Calculated properties

amorphous Ga-Zn oxide (Ga:Zn = 2:1), Zn atom (neighbours O at 1.90, 1.94 and 1.99 Å; H at 1.73 Å; nearest metal Ga at 2.63 Å; 1.73 Å from the defect) at an O vacancy with one H 2.8 Å away (charge -1; as H on metal; the missing O was bonded to 2 Ga and 1 Zn; the metals nearest to the vacant site are Ga at 1.5 Å, Ga at 1.5 Å, Zn at 2.6 Å, Ga at 3.5 Å and Zn at 3.5 Å) | HSE06 ΔSCF on r2SCAN geometries (remark: not checked against measurements; a learned potential made the glass; metals trap two of the electrons; without the cell's charged background, about 0.2 eV higher per unit of positive charge) | XPS chemical shift ΔEb of the Zn 2p level relative to its mean in the defect-free film -0.45 eV
monoclinic InGaZnO4 (space group P2/m), vacancy–tin defect pair (VIn–SnIn), Ga and Zn ordered in rows, charge -1, spin 1/2, on the In site with 6 O at a mean 2.19 Å and the In site with 6 O at a mean 2.19 Å, about C1 symmetry, nucleus: In with 6 O at 2.11 to 2.27 Å, 3.98 Å from the atom with the most spin | DD-PBE0 on HSE06 geometries | ¹¹⁵In nuclear quadrupole coupling constant -143 MHz | integrated spin magnetization in the atom's Voronoi volume 0.000 electrons